When KInO2 (P63/mmc) is calculated with B1WC, the computed band gap E_g is 3.55 eV. In the lab, unstrained PtGe2 (Pnnm) shows a band gap of 0 eV (metallic, no gap). When PtGe2 (Pnnm) (+3.6% uniaxial strain along [001]) is calculated with HSE12, the computed band gap E_g is 0.00 eV. We ran SCAN+rVV10 on In3SiCN3 (Pm) and found that its V/N is 13.8 Å^3/atom. We ran r2SCAN on Cs3RbBr4 (Cmmm) (+2% uniaxial strain along [001]) and found that its min. optical phonon freq. at Γ (imag. as negative) is 23.54 cm-1, its direction-averaged optical dielectric constant is 2.432 and its orientationally averaged refractive index in the long-wavelength limit is 1.559. When ZnTiF6 (P-1) is calculated with r2SCAN, the computed band gap E_g is 4.73 eV. We ran PET-OMAD-S (machine-learned potential) on CsAgS (P63/mmc) (remark: without LO-TO splitting) and found that its maximum zone-center phonon frequency (no LO-TO splitting) is 206 cm-1. When MgRhPtAu (Pmmm) is calculated with PBEsol, the V/N is 15.2 Å^3/atom. When RbKTe (P4/nmm) is calculated with RS-DDH, the computed band gap E_g is 3.28 eV. When SrCaS6 (P-4) is calculated with AM05, the computed E_g (direct) is 1.385 eV. When ZrTiTe4 (P2/m) (+1.8% shear strain between [010] and [100]) is calculated with LDA (VWN) (remark: doubtful), the density of states within about 0.2 eV of the Fermi energy is 0.378 states/eV per atom. We ran r2SCAN on Pd5Co (P4/mmm) (on the lattice of Rh5Co) and found that its density of states within about 0.4 eV of the Fermi energy is 1.194 states/eV per atom, its highest Gamma-point phonon wavenumber of the calculated cell is 286.3 cm-1 and its maximum site-projected spin moment is 2.225 Bohr magnetons. We ran r2SCAN+rVV10 on BaCaSn3O8 (Cm) and found that its V/N is 14.9 Å^3/atom. We ran N12 on InGaAlN3 (P3m1) (remark: doubtful) and found that its reciprocal of the direction-averaged inverse hole effective mass is 0.471 m_e. When Cd2GeO4 (C2/m) (on the lattice of Cd2HfO4) is calculated with HSE06, the computed E_g (direct) is 1.474 eV. When TiIrZnCu (F-43m) is calculated with PBEsol, the heat of formation is -0.27 eV/atom. When Ti4Bi2Sb5As (Amm2) is calculated with HSE06, the computed band gap E_g is 0.00 eV.